First-principles data

We ran PBEsol on a neutral Si-on-Ge antisite (site 3 of 3) in GeSi3 (space group P3m1) (48-atom cell) and found that its mean outward relaxation of the nearest neighbours around the defect is -0.032 Å and its maximum host-atom displacement is 0.043 Å.

We ran PBEsol on the v_P^{0} defect (site 2 of 2) in ordered Li4PBr0.5Cl0.5 (space group P2/m, No. 10) (24-atom cell) and found that its mean outward relaxation of the nearest neighbours around the defect is 0.027 Å and its maximum host-atom displacement is 0.195 Å.

We ran r2SCAN on the v_Ge^{0} defect (site 2 of 2) in ordered Ge0.75Si0.25O2 (space group C2, No. 5) (24-atom cell) and found that its mean outward relaxation of the nearest neighbours around the defect is -0.366 Å and its maximum host-atom displacement is 0.705 Å.

When the v_Al^{0} defect (site 1 of 2) in TiNbRu4Al2 (space group P4/mmm, No. 123) (32-atom cell) is calculated with r2SCAN, the mean outward relaxation of the nearest neighbours around the defect is 0.001 Å and the maximum host-atom displacement is 0.043 Å.

We ran PBEsol on the v_Ba^{0} defect in Ba2TiPbO6 (space group Fm-3m, No. 225) (30-atom cell) and found that its mean outward relaxation of the nearest neighbours around the defect is 0.073 Å and its maximum host-atom displacement is 0.111 Å.

When the v_N^{0} defect (site 1 of 4) in ordered In0.75Ga0.25N (space group P3m1, No. 156) (32-atom cell) is calculated with PBEsol, the mean outward relaxation of the nearest neighbours around the defect is -0.070 Å and the maximum host-atom displacement is 0.082 Å.

When the v_Ti^{0} defect (site 1 of 2) in ordered SrZr0.2Ti0.8O3 (space group R-3m, No. 166) (25-atom cell) is calculated with PBE, the mean outward relaxation of the nearest neighbours around the defect is 0.093 Å and the maximum host-atom displacement is 0.203 Å.

We ran LDA on the C_Si^{0} defect (site 1 of 4) in ordered Sn0.2Si0.8C (space group Cm, No. 8) (30-atom cell) and found that its mean outward relaxation of the nearest neighbours around the defect is -0.227 Å and its maximum host-atom displacement is 0.247 Å.

When a neutral Sb vacancy (site 2 of 2) in In4PSb3 (space group Pmm2) (32-atom cell) is calculated with r2SCAN, the mean outward relaxation of the nearest neighbours around the defect is -0.112 Å and the maximum host-atom displacement is 0.725 Å.

We ran r²SCAN+D3(BJ) on the v_S^{0} defect (next to 3 Ti) in TiMoS4 (space group P-6m2, No. 187) (24-atom cell) and found that its mean outward relaxation of the nearest neighbours around the defect is 0.239 Å and its maximum host-atom displacement is 0.681 Å.

When a neutral Ga vacancy in GaAlN2 (space group P3m1) (36-atom cell) is calculated with LDA, the mean outward relaxation of the nearest neighbours around the defect is 0.165 Å and the maximum host-atom displacement is 0.195 Å.

We ran PBE on the Si_Ti^{0} defect in TiSi2O6 (space group C2, No. 5) (36-atom cell) and found that its mean outward relaxation of the nearest neighbours around the defect is -0.178 Å and its maximum host-atom displacement is 0.298 Å.

We ran r2SCAN on a neutral C vacancy (site 5 of 6) in MoSi2C3 (space group P3m1) (48-atom cell) and found that its mean outward relaxation of the nearest neighbours around the defect is -0.255 Å and its maximum host-atom displacement is 0.281 Å.

When the v_Zr^{0} defect in ZrTe2 (space group P-3m1, No. 164) (27-atom cell) is calculated with PBE+D3(BJ), the mean outward relaxation of the nearest neighbours around the defect is -0.117 Å and the maximum host-atom displacement is 1.037 Å.

We ran r2SCAN on the v_As^{0} defect in Ag3As (space group P6_3/mmc, No. 194) (24-atom cell) and found that its mean outward relaxation of the nearest neighbours around the defect is -0.049 Å and its maximum host-atom displacement is 0.065 Å.

We ran PBE on the Zr_Na^{0} defect (site 2 of 2) in Na3ZrF8 (space group Cmcm, No. 63) (24-atom cell) and found that its mean outward relaxation of the nearest neighbours around the defect is -0.280 Å and its maximum host-atom displacement is 0.982 Å.

We ran PBEsol on the v_Ge^{0} defect in ordered Sn0.5Ge1.5SiN4 (space group R3m, No. 160) (28-atom cell) and found that its mean outward relaxation of the nearest neighbours around the defect is 0.143 Å and its maximum host-atom displacement is 0.279 Å.

When the Al_B^{0} defect (site 2 of 2) in B4AlSb5 (space group Cm, No. 8) (30-atom cell) is calculated with PBE, the mean outward relaxation of the nearest neighbours around the defect is 0.245 Å and the maximum host-atom displacement is 0.269 Å.

We ran PBEsol on the Ni_Si^{0} defect (next to 1 Ni, 3 Pd and 6 Si) in PdNiSi4 (space group R-3m, No. 166) (24-atom cell) and found that its mean outward relaxation of the nearest neighbours around the defect is -0.026 Å and its maximum host-atom displacement is 0.346 Å.

We ran PBE on the Cu_S^{0} defect (next to 2 Al, 1 Cu and 1 In) in CuInAl4S8 (space group R3m, No. 160) (28-atom cell) and found that its mean outward relaxation of the nearest neighbours around the defect is -0.061 Å and its maximum host-atom displacement is 1.052 Å.

When the v_Ge^{0} defect (site 2 of 2) in Ge2SbAsTe5 (space group P3m1, No. 156) (36-atom cell) is calculated with rev-vdW-DF2, the mean outward relaxation of the nearest neighbours around the defect is -0.047 Å and the maximum host-atom displacement is 0.408 Å.

When the v_Sc^{0} defect in ScTaB4 (space group Pmmm, No. 47) (under -1.5% of biaxial strain in the (001) plane ({10-10} on the underlying hexagonal axes), 24-atom cell) is calculated with PBE, the mean outward relaxation of the nearest neighbours around the defect is -0.018 Å and the maximum host-atom displacement is 0.034 Å.

When the Mo_Ru^{0} defect in MoRu (space group P-6m2, No. 187) (36-atom cell) is calculated with PBE, the mean outward relaxation of the nearest neighbours around the defect is 0.021 Å and the maximum host-atom displacement is 0.030 Å.

When a neutral Pt vacancy (site 2 of 3) in Pt3Zn3Al2 (space group Pm) (32-atom cell) is calculated with r2SCAN, the mean outward relaxation of the nearest neighbours around the defect is -0.011 Å and the maximum host-atom displacement is 0.189 Å.